First-principles data

| crystal | space group | case | functional | result | experiment |
|---|---|---|---|---|---|
| orthorhombic NbW2ReS8 | Pmm2 | (010) in-plane biaxial strain of -0.8% | r2SCAN+D3(BJ) | a-axis length 3.210 angstrom; unit-cell parameter b 12.01 angstrom; cell length c 5.509 angstrom; ρ_calc 7.064 g cm⁻³; ⟨d_NN⟩ 2.397 angstrom; minimum distance from W to its nearest neighbors 2.396 angstrom | - |
| θ-TaN | P-6m2 | +1.2% uniaxial strain along [0001] | GGA-PBE | a-axis length 2.944 angstrom; cell length c 2.933 angstrom; ρ_calc 14.70 g cm⁻³; ⟨d_NN⟩ 2.245 angstrom; minimum distance from Ta to its nearest neighbors 2.245 angstrom; maximum distance from Ta to its first-shell neighbors 2.245 angstrom | unstrained TaN (hexagonal, P-62m): density = 14.36 g/cm³ (theoretical density); unstrained TaN (δ, WC type, P-6m2): a = 2.925, c = 2.876 Å (N-deficient, TaN0.80-TaN0.90) |
| tetragonal BaCaZr2O6 | P4/mmm | P4/mmm starting geometry (form 1) | GGA-PBEsol | a-axis length 5.865 angstrom; cell length c 4.142 angstrom; ρ_calc 5.311 g cm⁻³; ⟨d_NN⟩ 2.242 angstrom; minimum distance from Zr to any other atom 2.071 angstrom | - |
| rhombohedral NaLiTaNbO6 | R3 | (0001) in-plane biaxial strain of +3.6% | GGA-PBE | a-axis length 5.583 angstrom; cell length c 13.72 angstrom; ρ_calc 5.380 g cm⁻³; ⟨d_NN⟩ 1.998 angstrom; minimum distance from Li to its nearest neighbors 2.192 angstrom; maximum distance from Li to its first-shell neighbors 2.483 angstrom | - |
| fluorite-type CoSi2 | Fm-3m | ε_[111] = -0.5%, uniaxial | GGA-PBEsol | a-axis length 5.309 angstrom; ρ_calc 5.110 g cm⁻³; ⟨d_NN⟩ 2.295 angstrom; minimum distance from Co to its nearest neighbors 2.295 angstrom; maximum distance from Co to its first-shell neighbors 2.300 angstrom; avg. transverse strain ε_T 0.137 % | unstrained CoSi2 (cubic, Fm-3m): density = 5 g/cm³; unstrained CoSi2 (fluorite, Fm-3m): a = 5.36 Å (298 K) |
| trigonal Te | P3121 | - | PBE+D3(BJ) | a-axis length 4.310 angstrom; cell length c 5.975 angstrom; ρ_calc 6.614 g cm⁻³; ⟨d_NN⟩ 2.917 angstrom; minimum distance from Te to its nearest neighbors 2.917 angstrom; maximum distance from Te to its first-shell neighbors 2.917 angstrom | a = 4.46, c = 5.95 Å (trigonal), density = 6.24 g/cm³ (hexagonal-rhombohedral, metallic) |
| hexagonal RbMnAs3O9 | P-6c2 | - | PBE+U | a-axis length 7.204 angstrom; cell length c 10.65 angstrom | - |
| Bi2InSbTe6 | - | free-standing 2D crystal | GGA-PBE | a-axis length 4.366 angstrom; unit-cell parameter b 7.554 angstrom; ⟨d_NN⟩ 3.023 angstrom; out-of-plane distance between the outermost atoms 7.458 angstrom; minimum distance from Bi to its nearest neighbors 3.022 angstrom; maximum distance from Bi to its first-shell neighbors 3.293 angstrom | - |
| hexagonal Nb5P6 | P63/mcm | (0001) in-plane biaxial strain of -1.5% | GGA-PBEsol | a-axis length 5.918 angstrom; cell length c 11.68 angstrom; ρ_calc 6.095 g cm⁻³; ⟨d_NN⟩ 2.474 angstrom; minimum distance from Nb to its nearest neighbors 2.473 angstrom; maximum distance from Nb to its first-shell neighbors 2.577 angstrom | - |
| MoReS2Se2 | P-6m2 | - | PBE+D3(BJ) | a-axis length 3.259 angstrom; cell length c 12.16 angstrom; ρ_calc 7.481 g cm⁻³; ⟨d_NN⟩ 2.458 angstrom | - |
| trigonal WMoSeTe3 | P3m1 | - | rev-vdW-DF2 | a-axis length 3.477 angstrom; cell length c 13.81 angstrom; ρ_calc 8.516 g cm⁻³; ⟨d_NN⟩ 2.675 angstrom; minimum distance from Se to its nearest neighbors 2.569 angstrom; maximum distance from Se to its first-shell neighbors 2.569 angstrom | - |
| monoclinic IrCoGe2 | P21 | - | GGA-PBE | a-axis length 4.834 angstrom; unit-cell parameter b 4.830 angstrom; cell length c 4.846 angstrom; ρ_calc 11.64 g cm⁻³; ⟨d_NN⟩ 2.374 angstrom; angle between the a and c axes of the conventional cell 90.48 deg | - |
| rhombohedral SnSi6C7 | R3m | - | GGA-PBE | a-axis length 3.165 angstrom; cell length c 54.62 angstrom; ρ_calc 3.902 g cm⁻³; ⟨d_NN⟩ 1.905 angstrom | - |
| tetragonal Cs2AuTlI6 | P4/mmm | pressure: 2 GPa | r²SCAN | a-axis length 5.884 angstrom; cell length c 11.56 angstrom; ρ_calc 5.925 g cm⁻³; ⟨d_NN⟩ 3.105 angstrom; minimum distance from Au to its nearest neighbors 2.750 angstrom; maximum distance from Au to its first-shell neighbors 2.750 angstrom | - |
| rhombohedral InGa6Sb7 | R3m | - | GGA-PBE | a-axis length 4.441 angstrom; cell length c 76.07 angstrom; ρ_calc 5.313 g cm⁻³; ⟨d_NN⟩ 2.700 angstrom; minimum distance from Ga to its nearest neighbors 2.685 angstrom; maximum distance from Ga to its first-shell neighbors 2.709 angstrom | - |
| cubic SrZrO3 | Pm-3m | - | GGA-PBEsol | a-axis length 4.134 angstrom; ρ_calc 5.333 g cm⁻³; ⟨d_NN⟩ 2.238 angstrom; minimum distance from Sr to its nearest neighbors 2.923 angstrom; maximum distance from Sr to its first-shell neighbors 2.923 angstrom | a = 4.154 Å (cubic perovskite), density = 5.48 g/cm³ (cubic, theoretical (X-ray) density) |